Calculated properties

DFT (LDA) gives an atomically thin sheet of Pt3SeS5 [R3] (1-layer) (remark: doubtful: it includes the strain energy of another functional's geometry) an E_f of -0.44 eV per atom. SevenNet-l3i5+D3(BJ) (machine-learned potential) gives Cr substituting for W in WMoS2Se2 [P3m1] (1 in 4) a substitutional energy of 0.73 eV. DFT (LDA) gives CoAl2(001) [P2/m] (12.7 Å thick) an electronic DOS in a window of about ±0.2 eV centered on the Fermi energy of 0.600 states/eV per atom. DFT-PBEsol gives LiMg7 [Im-3m] a compression modulus of 35 GPa. DFT-PBE predicts that RbO3Cl(11-20) [R3m] (12.1 Å thick) has a calculated minimum direct band gap of 5.311 eV. DFT-PBE gives Sn at the As position in sodium thioarsenate (Na3AsS4) [I-43m] (on 1 of 4 sublattice sites) a calculated maximum gap around the Fermi energy of 1.420 eV and a calculated highest occupied to lowest unoccupied eigenvalue gap of 0.000 eV. DFT-PBEsol predicts that HfZr2N3(10-10) [P-3m1] (5.6 Å thick) has an electronic DOS in a window of about ±0.2 eV centered on the Fermi energy of 0.495 states/eV per atom. DFT-PBE gives neutral N at an interstitial site in WIr3O8 [Immm] (24-atom simulation cell) an electronic DOS in a window of about ±0.4 eV centered on the Fermi energy of 0.373 states/eV per atom. PBE+D3(BJ) predicts that Al8Se5S3 [P3m1] has a calculated maximum gap around the Fermi energy of 1.164 eV and a calculated highest occupied to lowest unoccupied eigenvalue gap of 1.164 eV. DFT-PBE predicts that WMoO6 [Pmn21] has a hole effective mass (harmonic mean over directions) of 1.795 m_e. Experimentally, GaP (cubic, F-43m) has a formation enthalpy of -102 kJ/mol. DFT-PBE gives 2H-gallium(III) phosphide an E_f of -0.41 eV per atom. Experimentally, AlAs (F-43m) has an electron affinity of 3.5 eV (300 K). rev-vdW-DF2 gives the (10-10) surface of wurtzite AlAs [P63mc] (3.5 Å film) an EA of 3.20 eV. PBEsol+D3(BJ) predicts that an atomically thin sheet of InGaSeTe [R3m] (1-layer) (remark: doubtful: it includes the strain energy of another functional's geometry) has an E_f of -0.17 eV per atom. DFT-PBEsol gives WGeSi(100) [Cmcm] (9.2 Å thick) (remark: doubtful) an electronic DOS in a window of about ±0.2 eV centered on the Fermi energy of 0.499 states/eV per atom. DFT-PBEsol gives Zr at the La position in KLaO2 [R-3m] (with 25% zirconium) a lattice parameter along the a axis of 3.560 Å, a c lattice constant of 18.59 Å, an average bond length at the dopant site (6 nearest neighbors) of 2.160 Å and a ΔV_atom/V_atom of -6.479 %. DFT-r2SCAN gives a neutral C monovacancy in Ta2W2CN3 [Cmm2] (32-atom supercell, elemental reference states) a formation energy of 3.14 eV. DFT-PBE gives Cl at the O position (next to 1 Ga) in ZnTlGaO4 [R3m] (on 1 of 16 sublattice sites) a lattice parameter along the a axis of 3.456 Å, a c lattice constant of 27.26 Å, a mean dopant–nearest-neighbour distance of 2.324 Å and a ΔV_atom/V_atom of 4.928 %. DFT-PBEsol predicts that HgZnS2(11-20) [P3m1] (7.9 Å thick) has an ionization energy of 5.92 eV. PET-OMat-S (machine-learned potential) gives the (100) surface of GeSi2C2Sn [Imm2] (6.2 Å film) a surface energy γ of 1.45 J m⁻². PET-OMat-S (machine-learned potential) gives Na2Li2SeS3 [P3m1] an E_f of -0.86 eV per atom. DFT-PBEsol gives PZT 50/50 (Pb2ZrTiO6) [P4mm] a mean atomic volume of 13.5 Å3/atom. optB88-vdW predicts that SrLa(11-20) [P-6m2] (9.6 Å thick) (remark: doubtful: it includes the strain energy of another functional's geometry) has a surface energy γ of 0.85 J m⁻². optB88-vdW predicts that Ti2ReRu [Fm-3m] has an electronic DOS in a window of about ±0.4 eV centered on the Fermi energy of 0.636 states/eV per atom. optB88-vdW predicts that SnSi2CGe2(100) [Imm2] (7.2 Å thick) (remark: doubtful: it includes the strain energy of another functional's geometry) has a surface energy γ of 0.94 J m⁻². DFT (LDA) gives a neutral In monovacancy in In2MnFeO6 [P-6m2] (30-atom simulation cell) an electronic DOS in a window of about ±0.4 eV centered on the Fermi energy of 0.290 states/eV per atom, a spin polarization near the Fermi level of -7.66 %, a total magnetization of the cell of 20.96 Bohr magnetons and a largest atomic spin magnetic moment of 3.235 Bohr magnetons. PBE+D3(BJ) predicts that an atomically thin sheet of 1T-vanadium ditelluride (1-layer) has an E_f of -0.16 eV per atom. DFT-HSE06 gives vanadium at the Ge position in GeSi2N4 [I-42d] (on 1 of 4 sublattice sites) (remark: doubtful) a calculated maximum gap around the Fermi energy of 2.291 eV. MACE-MPA-0 (machine-learned potential) predicts that a neutral Te-on-Ga antisite in In2GaTe2Se [P3m1] (24-atom cell, from the pure elements) has a formation energy of 0.95 eV. DFT-PBE predicts that Bi at the As position (7-fold site) in zirconium diarsenide (ZrAs2) [Pnma] (on 1 of 16 sublattice sites) has a substitutional energy of 1.34 eV. DFT-PBEsol predicts that an atomically thin sheet of Bi2Sb4TeSe8 has an EA of 4.97 eV. DFT-PBEsol gives Na3Cl2Br(110) [I4/mmm] (11.4 Å thick) a surface energy γ of 0.15 J m⁻². DFT-PBEsol predicts that As at the Si position (12-fold site) in titanium disilicide (TiSi2) [C2/c] (on 1 of 20 sublattice sites) has a substitutional energy of 0.59 eV.